Computed values

* VNi (P4/mmm), (110) face, 8.8 Å film: hybrid DFT (HSE06) DOS within ~0.2 eV of E_F 0.769 states/eV per atom
* FeCo3Ni2 (C2/m), (100) surface, 10.4 Å film: HSE12s (remark: doubtful: the run may have ended in a false, metastable or unconverged electronic or spin state) DOS within ~0.2 eV of E_F 0.262 states/eV per atom, spin polarization near E_F -18.82 %, largest single-site spin moment (m_max) 3.271 Bohr magnetons